When substitutional ruthenium on the cobalt site (next to 6 Si and 2 Zr) in Zr$_{3}$Co$_{2}$Ni$_{2}$Si$_{5}$ (space group Pmm2, No. 25) (1 out of 4) is calculated with RPBE (remark: doubtful: the average over energy may be far from the value at the Fermi level itself, and can even change the other way), the electronic density of states near the Fermi level (within about 0.4 eV) is 0.376 states/eV per atom.
When substitutional carbon on the nitrogen site in Zr$_{2}$AlN (space group P6$_{3}$/mmc, No. 194) (1 out of 8) is calculated with AM05, the electronic density of states near the Fermi level (within about 0.4 eV) is 0.376 states/eV per atom.
We ran SCAN on Zr$_{6}$CuBi$_{2}$ (space group P-62m, No. 189) and found that its electronic density of states near the Fermi level (within about 0.4 eV) is 0.734 states/eV per atom.
When substitutional copper on the palladium site in PdSe$_{2}$ (space group Pa-3, No. 205) (1 out of 8) is calculated with WC, the electronic density of states near the Fermi level (within about 0.4 eV) is 0.546 states/eV per atom.
We ran PBE+D3(BJ) on a neutral tellurium antisite on the platinum site in PtTe$_{2}$ (space group P-3m1, No. 164) (calculated in a cell of 27 atoms) (remark: doubtful: the average over energy may be far from the value at the Fermi level itself, and can even change the other way) and found that its electronic density of states near the Fermi level (within about 0.4 eV) is 0.433 states/eV per atom.
We ran DFT (PBE) on substitutional lithium on the platinum site in L12 ScPt$_{3}$ (space group Pm-3m, No. 221) (dopant: Li, 8.33%) (remark: doubtful) and found that its electronic density of states near the Fermi level (within about 0.4 eV) is 0.483 states/eV per atom.
When Zn substituting for Al in Ni12Al2BiSb (space group Fmm2) (1 in 4) is calculated with rev-vdW-DF2, the electronic density of states near the Fermi level (within about 0.4 eV) is 0.833 states/eV per atom.
We ran LAK on substitutional lead on the tin site in Ti$_{2}$CSn MAX phase (1 out of 8) and found that its electronic density of states near the Fermi level (within about 0.4 eV) is 0.433 states/eV per atom.
We ran DFT (PBEsol) on substitutional nitrogen on the oxygen site in HfSiO (space group P4/nmm, No. 129) (1 out of 8) and found that its electronic density of states near the Fermi level (within about 0.4 eV) is 0.152 states/eV per atom.
We ran DFT (PBE) on a neutral titanium antisite on the cadmium site in Ti$_{2}$CdPb (space group I4/mmm, No. 139) (calculated in a cell of 32 atoms) and found that its electronic density of states near the Fermi level (within about 0.4 eV) is 1.028 states/eV per atom.
We ran PBE+D3(BJ) on substitutional chlorine on the carbon site (next to 2 B and 1 C) in LiB$_{3}$C$_{3}$ (space group Amm2, No. 38) (1 out of 12) and found that its electronic density of states near the Fermi level (within about 0.4 eV) is 0.248 states/eV per atom.
When Ta$_{3}$NbS$_{8}$ (space group C2/m, No. 12) is calculated with PBE+D3(BJ), the electronic density of states near the Fermi level (within about 0.4 eV) is 0.441 states/eV per atom.
When AgCuIn$_{4}$ (space group I422, No. 97) is calculated with DFT-LDA (remark: doubtful), the electronic density of states near the Fermi level (within about 0.4 eV) is 0.367 states/eV per atom.
When Bi substituting for Mo (site 1 of 3) in NbMo3S8 (space group Pmm2) (1 in 6) is calculated with DFT-LDA, the electronic density of states near the Fermi level (within about 0.4 eV) is 0.381 states/eV per atom.
When Mn substituting for Ag in Li2AgP (space group P63/mmc) (1 in 6) is calculated with DFT (PBE), the electronic density of states near the Fermi level (within about 0.4 eV) is 0.176 states/eV per atom, the spin polarization near the Fermi level is -55.59 %, the cell spin magnetic moment is 4.102 μB and the maximum local spin moment is 3.948 μB.
We ran DFT-LDA on a neutral vacant titanium site (site 1 of 3) in HfTiN$_{2}$ (space group P1, No. 1) (calculated in a cell of 24 atoms) and found that its electronic density of states near the Fermi level (within about 0.4 eV) is 0.316 states/eV per atom.
When the (10-10) facet of hexagonal close-packed Zn (13.7 Å slab) is calculated with DFT (PBE), the electronic density of states near the Fermi level (within about 0.4 eV) is 0.283 states/eV per atom.
When Al substituting for Si in K2PbSiTe4 (space group C2/m) (16.7% Al) is calculated with DFT (PBE), the electronic density of states near the Fermi level (within about 0.4 eV) is 0.488 states/eV per atom.
We ran DFT (PBEsol) on a neutral vacant nitrogen site in MoRuN$_{2}$ (space group P6$_{3}$/mmc, No. 194) (calculated in a cell of 32 atoms) and found that its electronic density of states near the Fermi level (within about 0.4 eV) is 0.672 states/eV per atom.
We ran DFT (PBEsol) on substitutional germanium on the antimony site in AuSb$_{2}$ (space group Pa-3, No. 205) (1 out of 16) and found that its electronic density of states near the Fermi level (within about 0.4 eV) is 0.435 states/eV per atom.
We ran AM05 on HgB2CSi (space group Pmn21) and found that its electronic density of states near the Fermi level (within about 0.4 eV) is 0.117 states/eV per atom.
We ran DFT (PBEsol) on a neutral germanium antisite on the carbon site (site 2 of 2) in Si$_{2}$CGe (space group P3m1, No. 156) (calculated in a cell of 32 atoms) and found that its electronic density of states near the Fermi level (within about 0.4 eV) is 0.162 states/eV per atom.
When Cl substituting for S (next to 3 Mo) in TaMoS4 (space group P-6m2) (25% Cl) is calculated with DFT-LDA, the electronic density of states near the Fermi level (within about 0.4 eV) is 0.679 states/eV per atom.
When SnGeSi (space group P3m1, No. 156) is calculated with rSCAN, the electronic density of states near the Fermi level (within about 0.4 eV) is 0.062 states/eV per atom.